DFT results

loss of one H atom from adsorbed CH3CH2CH2 to the Ir(111) surface, leaving CH3CHCH2* and H*
functional: optB88-vdW//rev-vdW-DF2
remark: not checked against measurements
reaction energy with each species adsorbed separately: -0.31 eV

alpha-quartz GeO2, migration of the Li interstitial, path: the lowest for long-range travel along one line, charge +1
functional: DFT (PBEsol)
remark: not checked against measurements
diffusion barrier: 0.19 eV
activation volume for migration (positive when the barrier increases with pressure): 0.8 Å^3
slope of migration energy vs. tensile biaxial strain in the (001) plane: -8 meV/%
minimum strain derivative of the migration barrier over orientations, uniaxial stress along [100] (tensile strain positive): -12 meV/%
max. dE_m/dε over orientations (uniaxial stress ∥ [100], tensile ε > 0): 17 meV/%

HCHO on α-cristobalite SiO2(101) with 4.9 single silanols per nm², coverage 0.61 × 10¹⁴ cm⁻², molecular state
functional: HSE06-D3//r²SCAN+rVV10
remark: the same calculation in r2SCAN+rVV10 missed its lab check; at best metastable, as a reacted form is lower in r2SCAN+rVV10
ΔE_ads (negative means binding): -0.57 eV

amorphous In-Ga-Zn oxide (In:Ga:Zn = 5:1:6), O atom (bonded to 4 In at 2.07 to 2.32 Å), defect-free, quenched sample 3
functional: LAK on r²SCAN geometries
remark: such values missed their lab check; a learned potential made the glass; the sign means little, as η is near 1
oxygen-17 quadrupolar coupling C_Q: -1.53 MHz

reaction NH3* + O* → NH2* + OH* on the Ru(0001) surface
functional: harmonic transition-state theory on optB88-vdW//rev-vdW-DF2
remark: the same calculation in rev-vdW-DF2 missed its lab check on barriers
log10 of the forward rate constant in s⁻¹ at 200 °C, per site at unit coverages: 1.1
log10 of the forward rate constant in s⁻¹ at 300 °C, per site at unit coverages: 3.1
log10 of the forward rate constant in s⁻¹ at 400 °C, per site at unit coverages: 4.5
log10 of the reverse rate constant in s⁻¹ at 300 °C, per site at unit coverages: 8.3

Σ3 (111)[1-10] symmetric tilt grain boundary of CsCl-structured NiAl with substitutional P on Ni sites, with 1.76 solute atoms per square nanometre
functional: r²SCAN + Landauer transport
remark: this method missed its lab check on pure metals' clean boundaries; may not be converged
additional specific resistance due to the solute: 0.313 fΩ m²
Sharvin-corrected specific resistance: 1.01 fΩ m²
⟨R⟩, average electron reflection probability: 52.2 %
Landauer conductance per unit area: 0.5159 ×10¹⁵ S/m²

SiO2 (amorphous, Si:OH = 6:1, model formula Si36O75H6), reaction Si-O + NH3 → Si-NH2 + H-O of one molecule with one Si-O bond, attack at the Si of one SiO4 unit, 1.62 Å bond taken as typical, leaving O shared by 2 Si with a bridging angle of 137°
functional: transition-state theory on r²SCAN+rVV10
remark: not checked against measurements; the glass is a bond-switching model; no tunnelling or back reaction
log10 of the attempt frequency in s⁻¹ at 25 °C, including the zero-point energy factor: 11.8
log₁₀ k (k in s⁻¹, from the reactant complex, 400 °C): -1.4
log10 of the rate in s⁻¹, normalized per bond, at the equilibrium gas loading for 1 bar and 400 °C: -7.6
log10 of the attempt frequency in s⁻¹ at 400 °C, including the zero-point energy factor: 11.6
log₁₀ k (k in s⁻¹, from the reactant complex, 900 °C): 4.1
log10 of the rate in s⁻¹, normalized per bond, at the equilibrium gas loading for 1 bar and 900 °C: -2.3

Si(100)-(2×1), with one H on each dimer atom, reaction Si-H* + AlCl3 → Si-AlCl2* + HCl (ligand exchange on a hydrogen-ended surface), 1.18 nm² cell
functional: transition-state theory on r²SCAN+rVV10
remark: not checked against measurements; the products lie above the transition state
log₁₀ of the rate of crossing the barrier from the gas, per free site, in s⁻¹, at p = 1 Torr and T = 100 °C: -8.6
log₁₀ of the rate of crossing the barrier from the gas, per free site, in s⁻¹, at p = 1 Torr and T = 200 °C: -6.4
log₁₀ of the rate of crossing the barrier from the gas, per free site, in s⁻¹, at p = 1 Torr and T = 300 °C: -4.9
log₁₀ of the rate of crossing the barrier from the gas, per free site, in s⁻¹, at p = 1 Torr and T = 400 °C: -3.8
log10 k (s⁻¹) for barrier crossing from the adsorbed state, 100 °C: -6.3
log10 k (s⁻¹) for barrier crossing from the adsorbed state, 200 °C: -2.2

ZnInGaO4 (R3m), Br on O's site, on the 3a site with 1 Ga + 3 Zn neighbours at a mean 1.98 Å
functional: DD-RSH-CAM + a hydrogenic model with r²SCAN's band mass
remark: the host's gap may be too wide; this method missed its lab check
transition level ε(+1/0) measured from the VBM: 4.44 eV
transition level ε(+1/0) measured down from the CBM: 0.03 eV

the Σ57 (558)[1-10] symmetric tilt grain boundary in bcc Mo
functional: r2SCAN meta-GGA
remark: not checked against measurements
ideal work of separation: 4.72 J m⁻²

polar orthorhombic HfO2 (space group 29) with cation-site Yb at 6.25% and compensating O vacancies on 1.56% of the O sublattice, σ = 0, Hf30Yb2O63 SQS (one configuration), homogeneous P reversal through Pbcm, O anions traversing the metal planes
functional: r²SCAN+rVV10
remark: 4f levels left out
saddle-point volume per cation site: 32.64 Å^3
calculated band gap (at the transition state): 3.67 eV

platinum–lead neutral-atom pair in isolation, pair energy minus the sum of the isolated-atom energies, lowest state found
functional: scalar-relativistic CCSD(T)
remark: not checked against measurements; lacks spin-orbit coupling, which matters here
interaction energy at a separation of 2 Å: -0.649 eV
interaction energy at a separation of 2.2 Å: -3.473 eV